With r2SCAN+rVV10, we obtain for an isolated Ti adatom on Ir(111) a shortest interatomic distance to Ir at the top of the lowest hopping barrier of 2.29 Å, a vertical distance above the clean surface's outermost atom at the saddle of the minimum-barrier hop of 1.82 Å, a q_Bader at the saddle point of the easiest hop of 1.33 e and an abs(ms) of the adatom from Hirshfeld partitioning, saddle point of the lowest-barrier hop of 0.00 Bohr magnetons.